DFT results

crystal  system  theory  remark  result
a free-standing (100) film of 6 cation layers cut from monoclinic (P21/c) HfO2  bare  HSE06 on r2SCAN+rVV10 geometries  this method missed its lab check; the k-mesh can miss a band edge  E_vac − E_VBM(bulk) averaged over both surfaces 8.68 eV
substrate-free Hf0.5Zr0.5O2 film 3 cation layers thick, cut parallel to the (-111) plane of the monoclinic P21/c crystal  Hf and Zr ordered in alternating planes, 4 × (O → 2 F) per face per 44 Å² surface cell  r2SCAN+rVV10  the same calculation in HSE06 missed its lab check; the k-mesh can miss a band edge  E_vac − E_VBM(bulk) averaged over both surfaces 9.76 eV
substrate-free ZrO2 film 8 cation layers thick, cut parallel to the (-101) plane of the monoclinic P21/c crystal  NH3 uptake: 1 per 35 Å² per face  r2SCAN+rVV10  not checked against measurements; sensitive to the arrangement of H; the k-mesh can miss a band edge  energy from the valence band maximum to the vacuum level (average of both surfaces) 5.58 eV; χ (mean of both faces) 1.50 eV; calculated band-gap energy (counting any surface states) 4.08 eV